{"compound": "a single H adatom on Ag(110)", "method": "transition-state theory on RPBE with r2SCAN+rVV10's prefactor", "remark": "the same calculation in r2SCAN+rVV10 missed its lab check on barriers", "jump rate per path along the easiest diffusion direction at 25 °C [s⁻¹]": 8.5e+10, "jump rate per path along the easiest diffusion direction at 100 °C [s⁻¹]": 2.3e+11, "jump rate per path along the easiest diffusion direction at 250 °C [s⁻¹]": 7.6e+11}
{"compound": "reaction Hf(MeCp)2(CH3)* → Hf(MeCp)(CH3)* + (MeCp)* on Hf/N-terminated HfN(100)", "method": "optB88-vdW//rev-vdW-DF2", "remark": "the same calculation in rev-vdW-DF2 missed its lab check; DFT didn't follow the whole path", "activation energy from the adsorbed reactant [eV]": 0.84}
{"compound": "β-Si3N4(0001) with 6.0 NH2 and 6.0 NH per nm²", "system": "band of the N-H stretch of weakly hydrogen-bonded NH bonded to two Si (one mode per cell) at the reacting site after the step Ru(chd)(CO)3 → Ru(chd)(CO)2* + CO (chd = 1,3-cyclohexadiene), 1.5 nm² cell", "method": "r2SCAN+rVV10", "remark": "not checked against measurements; the product may have lower forms", "IR intensity per cell with the field normal to the surface [km/mol]": 6.5}
{"compound": "amorphous SiO2 with 4.1 OH per nm²", "system": "those unreacted O-H bonds that were held in place (4 per cell) around the step O-H* + Si2Cl6 → O-Si(SiCl3)Cl2* + HCl (SiCl3 = trichlorosilyl), 1.5 nm² cell", "method": "finite-field PBEsol", "remark": "not checked against measurements; one small patch, and a learned potential made the glass; the product may have lower forms; each bond is taken as a local mode", "sum of the infrared intensities of their stretching vibrations after the step, for light polarized along the surface normal [km/mol]": 39}
{"compound": "reaction Ni(Me-amd)2(g) + 1/3 Si3H8(g) → NiSi(s) + 2 CH3NC(CH3)NCH2(g) + 7/3 H2(g)", "system": "Me-amd: N,N'-dimethylacetamidinate", "method": "optB88-vdW//rev-vdW-DF2", "remark": "this method missed its lab check, putting depositions too far uphill", "E_elec(products) − E_elec(reactants) [eV]": 0.74, "Gibbs free energy of reaction at 200 °C and 1 bar partial pressure of each gas [eV]": -1.45, "Gibbs free energy of reaction at 300 °C and 1 bar partial pressure of each gas [eV]": -1.83, "Gibbs free energy of reaction at 400 °C and 1 bar partial pressure of each gas [eV]": -2.22}
{"compound": "bare Rh(111)", "system": "ordered monolayer of the carboxylic acid C7HF5O2 (R-COOH → RCOO* + ½ H2, R = pentafluorophenyl), 4.02 molecules per nm², 2 per cell", "method": "BEEF-vdW on rev-vdW-DF2 geometries", "remark": "not checked against measurements", "reaction energy per molecule relative to the uncoated surface and gas-phase molecules (negative = favorable) [eV]": -1.17, "substrate work function before coating [eV]": 5.36}
{"compound": "aqueous cleavage of the Si-Si bond of SiF3-SiH2PH2 (a cluster model of phosphorus-doped silicon) by F⁻", "system": "3 further explicit waters, etchant at 1 mol/L, associative path", "method": "PBE0-D3(BJ)/SMD//B3LYP-D4", "remark": "this method missed its lab check; the change with temperature is unreliable", "log10(k_Eyring/s⁻¹) per bond at 80 °C with 1 mol/L etchant": 2.8}
{"compound": "bare Ru(0001)", "system": "band of the C-H stretch of CH3 bonded to Ru and Si (the lower in wavenumber of 2 such; 2 modes per cell) at the reacting site after the step SiHMe3 → SiMe3* + H*, 1.0 nm² cell", "method": "r2SCAN+rVV10", "remark": "the product may have lower forms", "average length of the bonds undergoing the stretching vibration [angstrom]": 1.127, "Cartesian IFC between the bonded atoms in the bond direction [eV/Å²]": 20.9}
{"compound": "wurtzite ZnO with Be on 8.33% of the cation sites", "system": "(0001) film at -3% biaxial strain, one quasi-random Zn44Be4O48 cell, uniform polarization reversal through the layered hexagonal structure", "method": "DFT (PBEsol)", "remark": "not checked against measurements", "polarisation switching barrier [meV per formula unit]": 334.7, "ΔE between final and initial polarization states, E_final − E_initial, with dopants kept on their original sites [meV per formula unit]": 0.1, "half of the polarisation reversal 2P_s along the c-axis [μC cm⁻²]": 101.2}
{"compound": "non-passivated (11-20) surface of 4H-SiC", "system": "C atom (bonded to H and 2 C, and to Si of the surface) of intact adsorbed acetylacetone (enol), coverage 0.93 per nm²", "method": "r2SCAN+rVV10", "remark": "at best metastable, as a reacted form is lower", "C–H bond length [angstrom]": 1.09, "smallest bond length d(C–C) [angstrom]": 1.57, "longest C-C bond distance [angstrom]": 1.59, "distance from adsorbate C to the bonded surface Si atom [angstrom]": 1.92, "height h above the top non-H atom of the adsorbate-free slab [angstrom]": 1.4}
{"compound": "C replacing O, plus added H, near the interface of an amorphous HfO2 layer on amorphous InGa3Zn2O8", "system": "6.8 Å into the amorphous InGa3Zn2O8 from interface 2", "method": "TASK", "remark": "one site in one model; a metastable level in HSE06; the glass itself may hold the carrier; the passivant doesn't stay bonded at the defect; includes a wider rearrangement of the stack; an unsure charge correction; its depth differs with its charge; the same calculation in HSE06 missed its lab check", "+7/+5 trap level above the valence band edge of amorphous InGa3Zn2O8 [eV]": 2.00}
{"compound": "Ni-site V in amorphous Ni60Nb40", "system": "mean over sites", "method": "PBEsol on r2SCAN geometries", "remark": "not checked against measurements; a learned potential made the glass; only 2 sites gave a value", "substitutional defect formation energy (bulk V and bulk Ni reservoirs) [eV]": 0.82}